First-principles data

Within r²SCAN, a (001) slab of LaMnN2 (space group Pmmn, #59) (N termination above La) is found to have a surface energy of 1.08 J/m2.